DFT results

Task: estimate the GGA-PBEsol result for HfNi3 (Pm-3m) (on the lattice of HfIr3).
Answer: lowest zone-center optical phonon frequency (negative if imaginary) 100.3 cm^-1

Experimentally, ZnO (wurtzite, P63mc) has an electronic permittivity of 3.73 (300 K, square of refractive index). Experimentally, ZnO (zincite, P63mc) has a refractive index of 2.013 (at 589 nm).
Task: estimate the r²SCAN result for zinc oxide (ZnO) (P3m1) (remark: doubtful).
Answer: average high-frequency dielectric constant 4.444 and direction-averaged n(0) 2.108

Task: estimate the GGA-PBEsol result for intermetallic BaAg2Ga3 (P6/mmm).
Answer: atomic volume 21 Å^3/atom

Task: estimate the TPSS result for intermetallic LaScGa2 (Fm-3m).
Answer: ΔEf -0.6 eV atom⁻¹

Task: estimate the GGA-PBEsol result for gallium vanadate (GaVO4) (Cmcm).
Answer: static dielectric constant ε0 11

Task: estimate the r²SCAN result for Cs3KAu2AsP (Pm) (-2% biaxial strain in the (001) plane).
Answer: atomic volume 34 Å^3/atom

Task: estimate the r²SCAN result for YTiRu2 (P4/mmm).
Answer: ΔEf -0.5 eV atom⁻¹

Task: estimate the GGA-PBEsol result for SrNiSi2 (strontium nickel silicide) (R-3m).
Answer: bulk modulus 87 GPa

Task: estimate the HSE result for Ga3AlAsSbP2 (Pmm2).
Answer: atomic volume 23 Å^3/atom

Q: What does HSE03 give for LiCeS2 (R-3m)?
A: The net spin moment is 0.2 μB per atom.

Task: estimate the rSCAN result for intermetallic Pt3Cu (I4/mmm).
Answer: atomic volume 14 Å^3/atom

In the lab, unstrained SrBi2O6 (PbSb2O6 type, P-31m) shows a band gap of 1.93 eV.
Task: estimate the LDA result for SrBi2O6 (strontium bismuth oxide) (P-31m) (+4.5% biaxial strain in the (10-10) plane).
Answer: calculated energy gap 1.3 eV

Q: What does HSEsol+SOC give for intermetallic IrPdCuGa (F-43m) (remark: without LO-TO splitting)?
A: The maximum zone-center phonon frequency (no LO-TO splitting) is 223 cm^-1.

Task: estimate the HSE03 result for ScCoIr2B2 (Cccm) (-2% biaxial strain in the (010) plane).
Answer: density of states within about 0.4 eV of the Fermi energy 0.281 states/eV per atom, total energy per atom referenced to zero strain 14.36 meV atom⁻¹ and average in-plane normal stress (+ tensile, − compressive) -9.709 GPa

Q: What does HISS+SOC give for V4GeSiN2 (P-6m2)?
A: The calculated energy gap is 0.0 eV.

Task: estimate the SevenNet-0 (machine-learned potential) result for intermetallic Zr2Co2NiPd (C2/m).
Answer: lowest zone-center optical phonon frequency (negative if imaginary) 41.92 cm^-1